1. tetragonal NaMn3Ir2As (P4/nmm, tetragonal): DFT-r2SCAN (remark: with spin-orbit coupling) signed distance to the hull of all other phases (positive above) 41 meV atom⁻¹
2. orthorhombic LaBiAl2O6 (Cmc21, orthorhombic): DFT-r2SCAN signed distance to the hull of all other phases (positive above) 40 meV atom⁻¹
3. rhombohedral La4C9 (R3c, rhombohedral): r²SCAN+rVV10 signed distance to the hull of all other phases (positive above) 10 meV atom⁻¹
4. tetragonal TaW2Pt (P4/nmm, tetragonal): DFT-r2SCAN signed distance to the hull of all other phases (positive above) 32 meV atom⁻¹, density of states at the Fermi level 0.31 per eV per atom
5. triclinic LiNd3CuHf(SO4)4(TeO3)4 (P1, triclinic): r²SCAN+U signed distance to the hull of all other phases (positive above) 22 meV atom⁻¹
6. orthorhombic KLiO (Cmce, orthorhombic): DFT-HSE06 signed distance to the hull of all other phases (positive above) 7 meV atom⁻¹
7. Ca2CuO3 (Immm): DFT-r2SCAN signed distance to the hull of all other phases (positive above) -7 meV atom⁻¹
8. orthorhombic Hf12Re5Os4Ag5 (Cmmm, orthorhombic): DFT-r2SCAN signed distance to the hull of all other phases (positive above) -2 meV atom⁻¹, density of states at the Fermi level 0.30 per eV per atom